Simulation summary

According to r2SCAN meta-GGA, fluorite calcium fluoride ([110]–[001] shear strain: +1.12%) has a static dielectric constant κ of 7.2. Experiment gives unstrained CaF2 (fluorite, Fm-3m) a static permittivity of 6.8 (298 K, colourless).

At the vdW-DF-cx level, Hf3VC4 in Pm-3m, no. 221 (remark: doubtful: it includes the strain energy of another functional's geometry) shows a heat of formation of -0.84 eV per atom.

At the DFT-LDA level, Ba3VSe5 in I4/mcm, no. 140 shows a calculated electronic band gap of 0.00 eV.

According to r2SCAN+rVV10+SOC, pyrochlore lutetium titanate in Fd-3m, no. 227 (-0.5% [001] uniaxial strain) has a calculated electronic band gap of 3.03 eV.